ferroelectric orthorhombic HfO2, Si–Sc defect pair (Si(Hf)–Sc(Hf)), charge -2, spin 1/2, about C1 symmetry, nucleus: O with 1 Si at 1.69 Å, 1 Sc at 2.13 Å and 1 Hf at 2.17 Å, 1.69 Å from the atom with the most spin / r2SCAN on HSE06 geometries (remark: the electron may be partly the host's own; in a test radical the isotropic part was over 25% off the all-electron value) / ¹⁷O Fermi contact term -48.6 MHz / ¹⁷O anisotropic HFCC A_aniso (A∥ = A_iso + 2A_aniso) -8.44 MHz
monoclinic ZrO2, Si–Mg defect pair (Si(Zr)–Mg(Zr)), charge -1, spin 1/2, about C1 symmetry, nucleus: O with 2 Zr at 2.09 to 2.15 Å, with the most spin / HSE06 (remark: this charge is never the stable one) / ¹⁷O Fermi contact term -47.4 MHz / ¹⁷O anisotropic HFCC A_aniso (A∥ = A_iso + 2A_aniso) -127 MHz / nuclear quadrupole coupling constant of ¹⁷O -14.5 MHz / quadrupole asymmetry parameter 0.25 / Voronoi spin population of the atom 0.857 electrons / s-orbital spin population in the atom's PAW sphere 0.012 electrons
α-Al2O3 [R-3c, #167], Mg–C defect pair (Mg(Al)–C(Al)), charge +2, spin 1, about C1 symmetry, nucleus: O with 4 Al at 1.88 to 2.05 Å, 4.47 Å from the atom with the most spin / r2SCAN on HSE06 geometries (remark: in a test radical the isotropic part was over 25% off the all-electron value) / ¹⁷O Fermi contact term -18.2 MHz / ¹⁷O anisotropic HFCC A_aniso (A∥ = A_iso + 2A_aniso) -17.3 MHz
β-Ga2O3 [C2/m], N on O's site next to Zn on Ga's site, charge +3, spin 1/2, on the Ga site with 4 O at a mean 1.84 Å and the O site with 3 Ga at a mean 1.91 Å, about Cs symmetry, nucleus: O with 3 Ga at 1.81 to 1.95 Å, 3.04 Å from the atom with the most spin / HSE06 / ¹⁷O Fermi contact term -3.78 MHz / ¹⁷O anisotropic HFCC A_aniso (A∥ = A_iso + 2A_aniso) -1.61 MHz / nuclear quadrupole coupling constant of ¹⁷O 6.68 MHz / quadrupole asymmetry parameter 0.15 / Voronoi spin population of the atom 0.006 electrons / N_p↑ − N_p↓ in the atom's PAW sphere 0.005 electrons
ordered Hf0.5Zr0.5O2 [Pc, #7], H–Sr defect pair (H(i)–Sr(Hf)), polar orthorhombic phase, Hf and Zr in alternate (001) planes, charge 0, spin 1/2, about C1 symmetry, nucleus: O with 1 O at 2.08 Å, 1 Hf at 2.09 Å, 1 Zr at 2.10 Å and 1 Sr at 2.32 Å, with the most spin / r2SCAN on HSE06 geometries (remark: this charge is never the stable one; in a test radical the isotropic part was over 25% off the all-electron value) / ¹⁷O Fermi contact term -86.4 MHz / ¹⁷O anisotropic HFCC A_aniso (A∥ = A_iso + 2A_aniso) -91.2 MHz
MgO, vacancy–Ga defect pair (V(Mg)–Ga(Mg)), charge +1, spin 1, about C2v symmetry, nucleus: O with 5 Mg at 2.14 to 2.23 Å, with the most spin, mean of 2 alike / r2SCAN on HSE06 geometries (remark: in a test radical the isotropic part was over 25% off the all-electron value) / ¹⁷O Fermi contact term -39.4 MHz / ¹⁷O anisotropic HFCC A_aniso (A∥ = A_iso + 2A_aniso) -47.4 MHz